Calculated properties

crystal, symmetry, case, functional, remark, result
aqueous-phase ligand substitution step [Zn(H₂O)₆]²⁺ + C₃H₃NS ⇄ [Zn(C₃H₃NS)(H₂O)₅]²⁺ + H₂O, -, "ligand, in any protonation state: thiazole", r²SCAN-D4/SMD//B3LYP-D4 with no outer waters, the same calculation in ωB97M-V/SMD missed its lab check; the method's mean absolute error on like measurements is 8.8 log units, log10 K_assoc at T = 25 °C 0.5
beta-silicon nitride, -, "substitutional carbon on the silicon site adjacent to substitutional carbon on the silicon site (C(Si)–C(Si)), charge -1, spin 1/2, about C1 symmetry, nucleus: C with 3 N at 1.45 to 1.47 Å, part of the defect and with the most spin", DD-PBE0 on HSE06 geometries, this charge is never the stable one, carbon-13 contact hyperfine coupling 256 MHz; ¹³C anisotropic hyperfine parameter b (A∥ = a + 2b) 74.0 MHz; net spin within the atom's Voronoi cell 0.650 electrons
rhombohedral antimony tritelluride, -, substitutional zirconium on the antimony site (Zr(Sb)), r²SCAN+rVV10, -, "minimum Zr–Te interatomic distance in charge state +1 2.94 angstrom; distance of the Zr atom from the lattice site, charge +1 0.17 angstrom"
SiO₂ film on a relaxed Si₀.₅Ge₀.₅(001) substrate, -, Si atom (bonded to 4 O at 1.61 to 1.64 Å; 1.4 Å into the amorphous SiO2 from the interface) in a stack, HSE06 ΔSCF, atoms' shifts narrowly missed their lab check; one small model of the interface; the alloy is an ordered stand-in; the frozen core made Si's shifts 12% too large in test molecules; includes this model's interface dipole, core-level shift (CLS) of Si 2p from its mean binding energy at interior sites of the Si₀.₅Ge₀.₅ 3.43 eV
amorphous HfO₂ film surface with an areal OH density of 6.7/nm², -, "reaction O-[C4H12NSi]* + HfCp(OMe)3 → O-Hf(C5H5)(OMe)2* + [C4H12NSi]OMe (HfCp(OMe)3 = (cyclopentadienyl)trimethoxohafnium) at a full inhibitor layer of bis(dimethylamino)dimethylsilane (bound by SiMe2(NMe2)2 + H* → SiC4H12N* + C2H7N; 1.7 per nm²), less one molecule per cell,, 1.19 nm² cell, gas at 10 Pa", transition-state theory on rev-vdW-DF2//r²SCAN+rVV10, not checked against measurements; one patch of a glass that a learned potential made; with estimated vibrations, "log10 of the net turnover frequency in s⁻¹ at 150 °C, neglecting competing reactions -10.9; log10 of the net turnover frequency in s⁻¹ at 250 °C, neglecting competing reactions -10.2; log10 of the net turnover frequency in s⁻¹ at 350 °C, neglecting competing reactions -9.7"
ZB gallium(III) arsenide, -, "As vacancy, charge +3, no free-carrier scattering", PBEsol (partly with r²SCAN force constants) + T-matrix and Boltzmann transport, the same calculation in r2SCAN missed its lab check on dopants that give free carriers; the defect's scattering is probably a little low; a lower structure may have been missed; this charge state may not be the stable one, "kL (300 K, defect conc. 1e17 cm⁻³) 35.8 W m-1 K-1; phonon heat conductivity for 1 × 10¹⁸ defects per cubic centimetre at room temperature 34.7 W m-1 K-1; κ_lat(300 K) at a defect concentration of 1×10¹⁹ cm⁻³ 27.8 W m-1 K-1; kph (300 K, defect conc. 1e20 cm⁻³) 13.8 W m-1 K-1; phonon thermal conductivity at room temperature and a defect density of 1 × 10²¹ cm⁻³ 4.76 W m-1 K-1"
"hydroxylated α-cristobalite SiO₂(101) (single silanols, 4.9 OH/nm²)", -, "band of the Si-O stretch of OH bonded to Si (mixed with the bend of OH bonded to Si; motion of the slab's own bonds; 3 modes per cell) at the reacting site before the step Hf-O-H* + HfCl4 → Hf-O-HfCl3* + HCl (earlier: HfCl4 binds at O-H and loses Cl as HCl, then H2O replaces the grafted group's Cl with OH, releasing HCl (three times)), 1.6 nm² cell", r²SCAN+rVV10, not checked against measurements, IR band intensity per simulation cell (electric field along the surface normal) 310 km/mol
HfSiO₄ (hafnium orthosilicate), #141, "missing hafnium atom (V(Hf)), net spin 1 μB at charge -1 and 0 μB at charge -2", HISS, one charge is never the lowest (negative U), mass-weighted displacement ΔQ between charge states -1 and -2 2.73 amu^½ Å; maximum atomic displacement between charge states -1 and -2 0.18 angstrom
solid BCl3, -, "molecular crystal, space group P63/m, 2 formula units per primitive cell", PBE0-D4//rev-vdW-DF2, the same calculation in rev-vdW-DF2 missed its lab check on differences between like compounds; melting and decomposition are ignored, common logarithm of the equilibrium vapor pressure in Pa at -150 °C -2.4; common logarithm of the equilibrium vapor pressure in Pa at -100 °C 2.1; common logarithm of the equilibrium vapor pressure in Pa at -50 °C 4.6; common logarithm of the equilibrium vapor pressure in Pa at 25 °C 6.7; sublimation temperature at 1 Torr vapor pressure 173 K
the first intermediate in the aqueous cleavage of the Si-Ge bond of SiH(OH)2-GeH3 (a cluster model of SiGe) by F⁻, -, "3 further explicit waters, etchant at 1 mol/L, associative path; at this point: adduct", ωB97M-V/SMD//B3LYP-D4, -, Si–Ge(leaving group) Wiberg bond index 0.87; charge of the central Si in Knizia's intrinsic atomic orbital scheme 1.33 e; leaving Ge atom charge (IAO) 0.10 e; Si-F WBO (newly formed bond) 0.42
CCHCH(C)O(ads) on Ir(111), -, -, rev-vdW-DF2, this method missed its lab check, "reaction energy to form it from the gases CH₄, H₂O and H₂ 5.27 eV"
SiO adsorbed on Al-terminated γ-TiAl(110), -, -, rev-vdW-DF2, "some starts fell apart, so it may be short-lived", ΔZPVE on adsorption 0.03 eV; total net Bader charge summed over the adsorbate atoms -2.15 e; adsorption-induced work function change at a coverage of one adsorbate per 1.37 nm² 0.07 eV; harmonic ν_max of the adsorbate 413 cm⁻¹
"slab model of the antipolar orthorhombic Pbca Hf₀.₅Zr₀.₅O₂ (010) surface (free-standing, 6 cation layers)", -, "indexed on a 10.0 × 5.2 × 5.1 Å cell, Hf and Zr in alternate planes, with 2 H2O taken up on each face per 51 Å² cell", r²SCAN+rVV10, not checked against measurements; sensitive to the arrangement of H, "effective co-ordination number of cation layer 1, counting inwards from the face whose vacuum level is higher 6.2; effective co-ordination number of cation layer 2, counting inwards from the face whose vacuum level is higher 6.9; effective co-ordination number of cation layer 3, counting inwards from the face whose vacuum level is higher 6.9; effective co-ordination number of cation layer 4, counting inwards from the face whose vacuum level is higher 6.8; effective co-ordination number of cation layer 5, counting inwards from the face whose vacuum level is higher 6.8; effective co-ordination number of cation layer 6, counting inwards from the face whose vacuum level is higher 6.2"
otherwise H-passivated (110) surface of Si, -, "band of the antisymmetric Ge-H stretch of GeH3 bonded to Si (one mode per cell) at the reacting site after the step GeH4(g) → GeH3* + H* (at two bonded surface atoms (bare Si and bare Si)), 1.3 nm² cell", r²SCAN+rVV10, the product may have lower forms, d_avg of the bonds involved in the stretching mode 1.532 angstrom; axial component of the bond's Cartesian interatomic force constant 15.5 eV/Å²
Ir(CH₂CHCH₂)₂(ads) → Ir(CH₂CHCH₂)(CH₂CCH₂)(ads) + H(ads) on Si-terminated IrSi(011) (axes b < a < c), -, -, RPBE//rev-vdW-DF2, -, reaction barrier measured from the adsorbed reactant 0.99 eV
"MeCHO adsorbed on hydroxylated anatase TiO2(001), with 4.7 terminal OH per nm²", -, "coverage 0.78 per nm², reacted: C2H5O2 (with OH from the surface, on Ti)", rev-vdW-DF2//r²SCAN+rVV10, not checked against measurements; the real surface's reconstruction is left out; other products may be lower, "reaction energy for chemisorption from the gas, with reaction at the surface (negative = exothermic) -0.79 eV"
zero-bias MIM junction of FE Hf₀.₅Zr₀.₅O₂(001) (Pca2_1) with W(110) on both sides, -, "8 cation planes thick, ordered alloy, bcc W strained to fit the film, abrupt single-domain model, polarization counted from cubic fluorite, with 1/2 O removed and 1/2 N added for each outermost cation at its top interface", r²SCAN+rVV10, "not checked against measurements; such voltages were far off in lab checks, mostly with the wrong sign", "built-in bias Vbi (TE minus BE electron barrier, D = 0) -0.26 V"
"hydroxylated monoclinic ZrO₂ (001) slab, 7.5 bridging OH per nm²", -, "etch step *Zr + *OH + HF(g) → *Zr-F + H2O(g) (HF turning OH into H2O), 1.07 nm² cell", r²SCAN+rVV10, not checked against measurements, "energy of adsorption before the reaction step (negative if bound) -0.57 eV; energy of reaction between the separated reactants and the separated products -0.31 eV; reaction energy before product desorption, relative to the separated reactants -0.92 eV"
amorphous In-Ga-Zn oxide (In:Ga:Zn = 4:2:3), -, "O atom (neighbours Ga at 1.85 Å (which has 4 O), Zn at 1.91 Å (4 O), In at 2.14 Å (5 O)), defect-free, quenched sample 3, 1 eV broadening, energy scale calibrated to ZnO's measured peak", LAK with a full core hole on r²SCAN geometries, such values missed their lab check; a learned potential made the glass, "E_onset (O K-edge, σ = 0.25 Mb) 532.08 eV; O K-edge XAS centroid (528–548 eV) 538.47 eV; energy position of peak 1 of 3 in the O K-edge X-ray absorption near-edge structure 534.0 eV; absorption peak position E_peak at the O K edge (peak 2 of 3) 537.3 eV; O K-edge XAS peak energy E_peak (3rd of 3) 540.5 eV"
O loss from adsorbed CH₃C(O)CHC(CH₂)O to give CH₃CCHC(CH₂)O* and O* on the Co/Si termination of CoSi(100) in the presence of preadsorbed Si (15.4 atoms nm⁻²), -, 1.17 nm² cell, r²SCAN+rVV10//rev-vdW-DF2, not checked against measurements; the surface itself rearranges; an adsorbed state may be short-lived; the slab's lower magnetic state isn't used, ΔE of reaction with adsorbates at infinite separation -1.25 eV
gas-phase ion-pair formation e⁻ + dmap → (CH3)2NCH2CHCH3⁺ (rearranged) + O⁻ + e⁻, -, parent molecule: 1-dimethylamino-2-propoxyl radical, CCSD(T)//ωB97X-D3(BJ), not checked against measurements, minimum energy thermochemically required for the reaction at 0 K 7.34 eV
cyclo[CH2CH2CH2CH2CH2] adsorbed on Mo/N-terminated β-Mo2N(001), -, -, RPBE//rev-vdW-DF2, the same calculation in rev-vdW-DF2 missed its lab check, adsorption energy (negative values indicate binding) 0.33 eV; energy of formation from CH₄(g) and H₂(g) 4.43 eV
amorphous 2:1:1 indium-gallium-zinc oxide, -, "O atom (bonded to 4 In; 2.73 Å from the defect) at an O vacancy (charge 0; the missing O was bonded to 3 In and 1 Zn; nearest metals Zn at 1.8 Å, In at 1.9 Å, In at 2.1 Å, In at 2.2 Å and In at 3.6 Å)", LAK on r²SCAN geometries, such values missed their lab check; a learned potential made the glass; includes a lasting rearrangement of the glass, ¹⁷O NMR quadrupolar coupling parameter C_Q 3.95 MHz
reaction Ti(CH3NCH2)(N(CH3)2)3* → Ti(N(CH3)2)3* + CH3NCH2* on Si-terminated C54-TiSi2(111), -, -, rev-vdW-DF2, this method puts whole depositions too far uphill, ΔE of reaction with adsorbates at infinite separation -0.59 eV
gas-phase reaction V(NMe2)4 → V(NMe2)3 + NMe2, -, -, ωB97M-V//PBE0-D3(BJ), not checked against measurements, bond-breaking enthalpy at 298 K 282.6 kJ mol⁻¹; Gibbs free energy of reaction at 298 K and 1 bar 218 kJ mol⁻¹; Gibbs free energy of reaction at 500 K and 1 bar 175 kJ mol⁻¹; Gibbs free energy of reaction at 700 K and 1 bar 133 kJ mol⁻¹
amorphous 1:3:2 indium-gallium-zinc oxide, -, "Zn atom (bonded to 4 O at 1.92 to 2.03 Å), defect-free, quenched sample 5", LAK on r²SCAN geometries, such values missed their lab check; a learned potential made the glass, ⁶⁷Zn quadrupolar coupling constant C_Q 15.5 MHz
gas-phase reaction Ti(NEt2)4 → Ti(NEt2)3 + NEt2, -, -, a collision-limit estimate on ωB97M-V//PBE0-D3(BJ), not checked against measurements, log10 of the upper limit to the high-pressure-limit rate constant (s⁻¹) at 200 °C -13.2; log10 of the upper limit to the high-pressure-limit rate constant (s⁻¹) at 300 °C -7.3; log10 of the upper limit to the high-pressure-limit rate constant (s⁻¹) at 400 °C -3.1
3C-silicon carbide, #216, "lithium interstitial (Liᵢ), charge +1, no free-carrier scattering", HSE06 (partly with r²SCAN force constants) + T-matrix and Boltzmann transport, the same calculation in r2SCAN missed its lab check on dopants that give free carriers; the defect's scattering is probably a little low; may not be converged in the phonon mesh, concentration of defects at which the phonon thermal conductivity at room temperature falls by 10% 2.9e+19 per cm³; concentration of defects at which the phonon thermal conductivity at room temperature falls by 50% 6.3e+20 per cm³
"H_i defect in amorphous In-Zn oxide, cation ratio In:Zn = 1:2", -, "charge -1, as a hydroxyl whose O is bonded to Zn at 2.12 Å, Zn at 2.14 Å, In at 2.19 Å, with the next O 1.67 Å from H", r2SCAN meta-GGA, a learned potential made the glass; this method's wavenumbers just missed their lab check, harmonic ν(O-H) 2997 cm⁻¹; O–H bond length 1.001 angstrom; Bader charge on H 0.61 e
near-interfacial N_Si defect with H incorporated in Al₂O₃-on-Si(001), -, "3.5 Å into the Si from interface 1, the upper (001) face of Si against Al2O3", r2SCAN meta-GGA, one site in one model; one charge is only metastable; the same calculation in HSE06 missed its lab check, (-1/-2) charge transition level above the Si VBM 0.88 eV
displacement of H₂O from [Ga(H₂O)₆]³⁺ by C₅H₅N to form [Ga(C₅H₅N)(H₂O)₅]³⁺ in aqueous solution, -, "ligand, in any protonation state: pyridine", PBE0-D3(BJ)/SMD//B3LYP-D4 with 12 explicit outer waters, the same calculation in ωB97M-V/SMD missed its lab check; the method's mean absolute error on like measurements is 2.2 log units, log10 K_assoc at T = 25 °C 4.3
YNiGa₄, #63, "r2SCAN structure, axes a < c < b", HSE06 + Boltzmann transport with a constant mean free path, the same calculation in r2SCAN missed its lab check, "ordinary low-field Hall coefficient RH for B ∥ a at 295 K (negative for electrons) 1.37 ×10⁻¹⁰ m³/C; weak-field ordinary Hall coefficient at 295 K with the magnetic field along the b axis 2.82 ×10⁻¹⁰ m³/C; RH (ordinary, B → 0, B ∥ c, T = 295 K, negative if electron-like) 3.46 ×10⁻¹⁰ m³/C; 295 K ordinary Hall coeff. (low field, avg. over directions, − for electrons, + for holes) 2.55 ×10⁻¹⁰ m³/C"